Simulation summary

| Crystal | Space group | System | Method | Remark | Result |
|---|---|---|---|---|---|
| Ni adatom on freestanding monolayer 2H-MoS2 under 4% biaxial tensile strain | - | - | DFT-HSE06 | such values missed their lab check | transition level above valence band (+1/0) 0.66 eV; transition level below conduction band (+1/0) 0.63 eV; transition level relative to the vacuum level (+1/0) -5.49 eV |
| corundum (aluminium oxide) | - | point defect Rh_Al, charge -1, spin 1/2, about C1 symmetry, nucleus: O with 3 Al at 1.82 to 1.99 Å and 1 Rh at 2.07 Å, 2.07 Å from the atom with the most spin | DFT-HSE06 | - | isotropic ¹⁷O hyperfine coupling a -14.5 MHz; axial ¹⁷O hyperfine coupling b (A∥ = a + 2b) -2.54 MHz; quadrupole coupling eQVzz/h of ¹⁷O 2.75 MHz; field-gradient asymmetry η 0.64; net spin on the atom (in its Voronoi cell) 0.010 electrons; net s spin on the atom (in its PAW sphere) 0.002 electrons |
| cubic BAs | F-43m | S migration by the interstitial mechanism, path: the lowest for long-range travel, charge 0 | DFT-r2SCAN | an unconfirmed saddle; not checked against measurements | migration barrier 1.00 eV; migration volume (positive if pressure raises the barrier) 2.8 Å³; slope of the migration barrier with tensile biaxial strain in the (001) plane (minimum over orientations) -53 meV/%; slope of the migration barrier with tensile biaxial strain in the (001) plane (maximum over orientations) -8 meV/%; slope of the migration barrier with tensile strain under uniaxial stress along [110] (minimum over orientations) -160 meV/%; slope of the migration barrier with tensile strain under uniaxial stress along [110] (maximum over orientations) 152 meV/% |
| interstitial O near the interface of Al2O3 on Ga-terminated GaAs(001) | - | 1.4 Å into the amorphous Al2O3 from interface 2, the lower cation-terminated (001) face of GaAs against Al2O3, bonded to 1 Al + 1 O at charge 0, bonded to 1 Al + 1 Ga at charge -2 | DFT-HSE06 | one site in one model | net spin moment (charge state 0) 0.00 μB; length of the O atom's shortest bond, to O (charge state 0) 1.484 Å; intrinsic atomic orbital (IAO) charge of the O atom (charge state 0) -0.50 e |
| amorphous HfO2 with 6.7 F per nm² | - | O atom (bonded to C, and to Hf of the surface) of intact adsorbed CO2, coverage 0.84 per nm² | r2SCAN on r2SCAN+rVV10 geometries | one small patch, and a learned potential made the glass; the surface is metastable, as it has a lower form; a bond of the surface opens | Bader charge of O (ground state) -1.17 e; Bader charge of O (with the core hole, counting its charge) -0.64 e; adsorbate's gain of Bader electrons with the core hole (which overstates the charge transfer) 0.13 |
| Ru(0001) (clean surface) | - | surface Ru atom (bonded to H and 9 Ru, and to Al of the adsorbate; level with the adsorbate-free surface's top heavy atom; one of 3 alike) beside intact adsorbed AlH3(NMe3), areal coverage of 0.99 per square nanometer | r2SCAN on r2SCAN+rVV10 geometries | - | Bader charge of Ru (ground state) -0.24 e; Bader charge of Ru (with the core hole, counting its charge) -0.50 e |
| gallium mononitride | - | N_i–Sc_Ga pair, charge state +2, Cs symmetry | DFT-r2SCAN | - | bond length N-N (at the defect) 1.180 Å; net spin moment 1 μB |
| an N vacancy with added 2 H near the interface of Si3N4 on the polar faces of Al0.25Ga0.75N | - | 1.2 Å into the amorphous Si3N4 from interface 1, the metal face, (0001), of Al0.25Ga0.75N against Si3N4 | HISS | one site in one model; the same calculation in HSE06 missed its lab check | transition level above valence band of Al0.25Ga0.75N (+1/-1) 4.06 eV |